DFT results

With r2SCAN+rVV10 with HSE06 band edges, we obtain for MgTa2O6 (100) covered by CdTe (100) a valence-band offset (film minus the substrate) of 3.56 eV and a conduction-band offset (film minus the substrate) of 0.407 eV.
With dielectric-dependent PBE0, we obtain for the a-Y0.6Si0.4O1.7/4H-SiC interface (remark: a learned potential made the glass) a calculated insulator bandgap Eg of 6.91 eV.
With r2SCAN+rVV10, we obtain for Th (110) on top of AlN (11-20), lattice match 3 (remark: this method failed a lab check: work of separation) a work of separation (WoS) of 2.19 J/m2.
Calculations on the In0.3125Ga0.6875As0.3125Sb0.6875/In0.5Al0.5As0.625Sb0.375 heterojunction (substrate: GaSb(001)) with HSE06 with spin–orbit coupling yield a valence-band offset (first layer minus the second layer) of 0.395 eV and a calculated energy gap of the second layer of 0.954 eV.
Calculations on PbS (110) covered by SrF2 (110), lattice match 4 with r2SCAN+rVV10 with HSE06 band edges yield a valence-band offset (film minus the substrate) of -4.99 eV and a conduction-band offset (film minus the substrate) of 3.64 eV.
With r2SCAN+rVV10, we obtain for P63/mcm Ti5Si3(10-10) on Pna21 MgSiN2(010) (remark: this method failed a lab check: work of separation) a work of separation (WoS) of 2.66 J/m2.
Calculations on PdCoO2 (0001) on top of WSe2 (0001) with r2SCAN+rVV10 yield a minimum atom–atom distance between film and substrate of 2.42 Å and an interface dipole Δ of 0.206 eV.
Calculations on Al (110) on top of KZnF3 (110), lattice match 2 with r2SCAN+rVV10 (remark: this method failed a lab check: work of separation) yield a work of separation (WoS) of 1.26 J/m2.